First-principles data

Calculations on the reaction H* + H* → H2(g) (recombinative desorption) at two neighbouring top atoms (C-H and C-H) on H-covered 4H-SiC(000-1) (surface cell area 0.98 nm²) with transition-state theory on ωB97M-V//r²SCAN+rVV10 (remark: r2SCAN+rVV10 missed its lab check on barriers; a spin crossing wasn't calculated) yield a log10 of the rate constant of crossing the barrier in s⁻¹ (1100 °C) of -3.8, a log10 of the rate constant of crossing the barrier in s⁻¹ (1350 °C) of -1.0 and a log10 of the rate constant of crossing the barrier in s⁻¹ (1600 °C) of 1.1.
Calculations on the second transition state in the aqueous oxidation of the Ga-P bond of GaCl2(H2O)-PH2 (a cluster model of GaP) by H2O2 (3 further explicit waters, etchant at 1 mol/L, multistep oxidation; at this point: H transfer) with ωB97M-V/SMD//B3LYP-D4 yield a Ga-P Wiberg bond order (bond to the leaving group) of 0.72, an intrinsic atomic orbital charge on the central Ga of 0.83 e and an intrinsic atomic orbital charge on the leaving P of 0.89 e.
Calculations on pseudomorphically strained In0.5Ga0.5As layer on InP(001) (interface number 1) with r2SCAN (remark: the alloy is an ordered stand-in; not checked against measurements) yield a conduction band offset (CBM of InP less that of In0.5Ga0.5As) of 0.39 eV.
Calculations on an isolated neutral Ne–Se atom pair (lowest state found, positive when the dipole vector (− to +) points toward Se) with scalar-relativistic r²SCAN yield a dipole moment (2.8 Å apart) of -0.22 D and a dipole moment (3 Å apart) of -0.13 D.
With harmonic transition-state theory on rev-vdW-DF2, we obtain for the reaction H2* + Cl* → HCl* + H* on Al-terminated θ-CuAl2(001) (remark: this method missed its lab check on barriers) a log10 of the forward rate constant in s⁻¹ (200 °C, per site at unit coverages) of -4.8, a log10 of the forward rate constant in s⁻¹ (300 °C, per site at unit coverages) of -2.4, a log10 of the forward rate constant in s⁻¹ (400 °C, per site at unit coverages) of -0.7 and a log10 of the backward rate constant in s⁻¹ (300 °C, per site at unit coverages) of 11.8.
With rev-vdW-DF2//r²SCAN+rVV10, we obtain for GeCl4 adsorbed on hydroxylated monoclinic ZrO2(-111), with 4.5 bridging OH per nm² (coverage 0.75 per nm², intact) (remark: not checked against measurements; a bond of the surface opens) an adsorption energy (negative if bound) of -1.60 eV.
Calculations on the reaction 1/2 [NiCl2]2(g) + 3/2 SiH4(g) → NiSi(s) + 1/2 SiCl4(g) + 3 H2(g) with RPBE//rev-vdW-DF2 (remark: this method missed its lab check, putting depositions too far uphill) yield an electronic reaction energy of -2.94 eV, a reaction free energy with each gas at 1 bar (200 °C) of -3.49 eV, a reaction free energy with each gas at 1 bar (300 °C) of -3.59 eV and a reaction free energy with each gas at 1 bar (400 °C) of -3.69 eV.
With r²SCAN-D4//ωB97X-D3(BJ), we obtain for the gas-phase ion-pair formation e⁻ + SiHMeCl → SiHMe⁺ + Cl⁻ + e⁻ (remark: not checked against measurements) a thermochemical threshold energy at 0 K of 8.60 eV.
Calculations on polar orthorhombic HfO2 (space group 29) with a cation-site Ce fraction of 6.25% ((001) growth plane, 0% biaxial strain, disorder represented by a single quasi-random Hf30Ce2O64 supercell) with r2SCAN (remark: not checked against measurements) yield a lattice constant a of 5.268 Å, a lattice constant b of 5.058 Å and a lattice constant c of 5.089 Å.
Calculations on a Zn atom (bonded to 5 O; 3.45 Å from the defect) at an O vacancy holding one H (charge -1; as H on metal; the missing O was bonded to 2 In and 1 Ga; nearest metals Ga at 1.7 Å, In at 2.1 Å, Zn at 2.7 Å, In at 3.4 Å and Zn at 3.5 Å) in amorphous In-Ga-Zn oxide (In:Ga:Zn = 4:2:3) with LAK on r²SCAN geometries (remark: such values missed their lab check; a learned potential made the glass; it may ionize in a larger cell; metals trap two of the electrons, and in HSE06 such forms are almost never as stable as charge +1; includes a lasting rearrangement of the glass; the sign means little, as η is near 1) yield a quadrupole coupling C_Q of ⁶⁷Zn of 18.0 MHz.
With r2SCAN, we obtain for an O atom (bonded to 3 In and 1 Ga; 3.44 Å from the defect) at an O vacancy (charge +2; the missing O was bonded to 2 In and 2 Zn; nearest metals In at 2.2 Å, In at 2.3 Å, Zn at 2.4 Å, Zn at 2.8 Å and Zn at 3.0 Å) in amorphous In-Ga-Zn-O (In:Ga:Zn = 3:1:1) (remark: such values missed their lab check; a learned potential made the glass) a quadrupole coupling C_Q of ¹⁷O of -1.47 MHz and a field-gradient asymmetry η of 0.30.
With binary-encounter-Bethe (BEB) theory on Hartree-Fock orbitals with an ωB97M-V threshold, we obtain for gaseous NbF2Cl2 (name: dichlorodifluoroniobium) (remark: not checked against measurements; Hartree-Fock's electronic state may differ from DFT's) a total electron-impact ionization cross section at 70 eV of 11.0 Å², a total electron-impact ionization cross section at 100 eV of 11.1 Å², a total electron-impact ionization cross section at 200 eV of 9.29 Å², a total electron-impact ionization cross section at 500 eV of 5.70 Å² and a total electron-impact ionization cross section at 1000 eV of 3.53 Å².